According to r²SCAN+rVV10, an m-ZrO2 (110) slab in vacuum (P21/c, 8 cation layers) (O → NH substitution, 3 per 39 Å² on each side) (remark: not checked against measurements) has a diagonal component of the surface stress tensor along the 5.29 Å cell edge (tension positive) of -2.17 N/m, a surface stress ⊥ 5.29 Å cell edge (+ tensile, − compressive) of 0.90 N/m and an absolute in-plane shear surface stress parallel to the 5.29 Å cell edge of 0.17 N/m.